r2SCAN meta-GGA predicts that interstitial H in zinc-blende ZnSe (F-43m) (charge -1) (remark: such values missed their lab check, which had only other elements) has an initial-state Se 3d binding-energy shift from the perfect crystal (one atom 4.7 Å from the defect's centre) of -0.64 eV and an initial-state Zn 2p binding-energy shift from the perfect crystal (mean over 3 atoms 4.7 Å from the defect's centre) of -0.31 eV.